First-principles data

formula  symmetry  theory  result
C₄H₅N₃I₂  P1̄  r2SCAN+rVV10  electrons per atom (filled shells, C 2p) 2.8; band centre from the valence band top (filled shells, C 2p) -4.90 eV; electrons per atom (filled shells, H 1s) 0.7; band centre from the valence band top (filled shells, H 1s) -5.23 eV; electrons per atom (filled shells, N 2p) 3.1; band centre from the valence band top (filled shells, N 2p) -4.65 eV
Ga₂Ag₁₀Ba  Fmmm  r²SCAN  electrons per atom (filled shells, Ga 4p) 2.7; band centre from the Fermi level (filled shells, Ga 4p) -3.41 eV
RhCoTi₄  P4/mmm  r²SCAN  electrons per atom (filled shells, Ti 3d) 2.9; band centre from the Fermi level (filled shells, Ti 3d) -1.54 eV; electrons per atom (filled shells, Co 3d) 7.8; band centre from the Fermi level (filled shells, Co 3d) -2.37 eV; electrons per atom (filled shells, Rh 4d) 8.3; band centre from the Fermi level (filled shells, Rh 4d) -3.41 eV
MoSn₂Ba₃O₉  C2/m  r2SCAN+U  electrons per atom (filled shells, Ba 5p) 5.9; band centre from the valence band top (filled shells, Ba 5p) -11.72 eV; electrons per atom (filled shells, Sn 5s) 0.6; band centre from the valence band top (filled shells, Sn 5s) -8.06 eV; electrons per atom (filled shells, Sn 5p) 0.9; band centre from the valence band top (filled shells, Sn 5p) -5.36 eV